Formula & Symmetry & System & Functional & Remark & Result \\
\hline
Bi2ZnSr & I4/mmm & negative charge carriers (e⁻) & r2SCAN + spin-orbit coupling & The undoped crystal's own electrons and holes change the coefficient by 10 μV/K or more up to 10²⁰ per cm³ at 300 K, up to 10²¹ at 600 K and up to 10²¹ at 900 K, and the second set's often at heavier doping and lower temperature too. Those values hang on the overlap, and on giving electrons and holes the same relaxation time. r2SCAN can close a real gap. HSE06 gives these bands no gap & Seebeck coefficient at 300 K (doping 1e+18 per cm³) -33 μV/K; Seebeck coefficient at 300 K (doping 1e+19 per cm³) -35 μV/K; Seebeck coefficient at 300 K (doping 1e+20 per cm³) -56 μV/K; Seebeck coefficient at 300 K (doping 1e+21 per cm³) -57 μV/K \\
rhombohedral ordered Mg$_{0.5}$Zn$_{0.5}$O & R-3m & holes in the valence band & r2SCAN + spin-orbit coupling & - & Seebeck coefficient at 900 K (doping 1e+18 per cm³) 920 μV/K; Seebeck coefficient at 900 K (doping 1e+19 per cm³) 721 μV/K; Seebeck coefficient at 900 K (doping 1e+20 per cm³) 523 μV/K; Seebeck coefficient at 900 K (doping 1e+21 per cm³) 327 μV/K \\
trigonal MnPdTeO$_6$ & P-31c & - & r2SCAN+U & without LO-TO splitting & highest zone-center phonon 662 cm-1 \\
LaBiOSe2 & P4/nmm & electrons & HSE06 + spin-orbit coupling & - & Seebeck coefficient at 300 K (doping 1e+18 per cm³) -447 μV/K; Seebeck coefficient at 300 K (doping 1e+19 per cm³) -249 μV/K; Seebeck coefficient at 300 K (doping 1e+20 per cm³) -71 μV/K \\
antifluorite dirhodium phosphide & - & - & r2SCAN meta-GGA & - & vibrational free energy (50 K) 42 meV/atom; vibrational free energy (100 K) 40 meV/atom; vibrational free energy (200 K) 28 meV/atom; vibrational free energy (298 K) 5 meV/atom; vibrational free energy (600 K) -105 meV/atom; vibrational free energy (1000 K) -310 meV/atom \\
tetragonal SnF$_4$ (tin(IV) fluoride) & I4/mmm & at 600 K & r2SCAN+rVV10 & - & median free path (heat carriers) 4.8 nm; median speed (heat carriers) 5.0 km/s; median lifetime (heat carriers) 1.0 ps \\
monoclinic Ba$_2$Pr$_2$Co$_4$O$_{11}$ & P2/m & - & r2SCAN+U & - & volume 12.6 Å³/atom \\
tetragonal Cu$_2$InBSe$_4$ & I-4 & - & r2SCAN meta-GGA & - & formation energy -0.34 eV/atom \\
monoclinic La$_3$Si$_2$O$_8$F & C2/c & at 300 K & r2SCAN meta-GGA & - & lattice thermal conductivity within one 100 nm grain (a) 1.7 W/(m K); lattice thermal conductivity within one 100 nm grain (b) 1.7 W/(m K); lattice thermal conductivity within one 100 nm grain (c) 2.0 W/(m K) \\
rhombohedral CoPt$_3$O$_8$ & R-3m & at 600 K & r2SCAN+rVV10 & - & frequency below which heat is carried (50%) 88 cm-1; frequency below which heat is carried (90%) 190 cm-1 \\
trigonal SrCa$_2$Bi$_2$ & P-3m1 & at 600 K & r2SCAN+rVV10 & - & lattice thermal conductivity (a) 1.2 W/(m K); lattice thermal conductivity (b) 1.2 W/(m K); lattice thermal conductivity (c) 1.3 W/(m K) \\
SrAl4O7 & C2/c & - & r2SCAN meta-GGA & without LO-TO splitting & highest zone-center phonon 963 cm-1 \\
monoclinic CaBi$_4$S$_7$ & Cm & - & r2SCAN+rVV10 and r2SCAN & - & strongest infrared line 84 cm-1; strongest infrared line's intensity 1875 km/mol; total infrared intensity 9614 km/mol; highest polar longitudinal frequency 312 cm-1 \\
monoclinic Rb$_2$Ti$_4$O$_9$ (rubidium tetratitanate) & C2/m & - & HSE06 hybrid DFT & - & electronic permittivity 3.82; refractive index 1.95; birefringence 0.230; reflectance below the gap 0.104; electronic polarisability 24.2 Å³ per formula unit \\
ThSiTe & I4/mmm & - & r2SCAN+rVV10 & - & formation energy -1.02 eV/atom \\
monoclinic ordered Hf$_{0.5}$Zr$_{0.5}$S$_3$ & Pm & holes in the valence band & r2SCAN + spin-orbit coupling & - & Seebeck coefficient at 300 K (doping 1e+18 per cm³) 607 μV/K; Seebeck coefficient at 300 K (doping 1e+19 per cm³) 410 μV/K; Seebeck coefficient at 300 K (doping 1e+20 per cm³) 224 μV/K; Seebeck coefficient at 300 K (doping 1e+21 per cm³) 83 μV/K \\